| compound | space group | method | volume [Å³/atom] |
|---|---|---|---|
| KCN | Pmmn | r²SCAN | 22.6 |